Computed values

Calculations on the recoil ejection of S from the surface of reconstructed clean m-HfO$_{2}$(001) surface, subsequently with S substituted for O at 0.9 nm⁻² (1.06 nm² slab at 0 K, outermost S launched along the outward normal, 3 bonds to substrate Hf) with r²SCAN molecular dynamics (remark: not checked against measurements) yield an estimated outward kinetic energy E$_{k}$ retained by the sulfur atom after ejection by a recoil of 8.566 eV of 0.31 eV and an estimated outward kinetic energy E$_{k}$ retained by the sulfur atom after ejection by a recoil of 11.19 eV of 3.07 eV.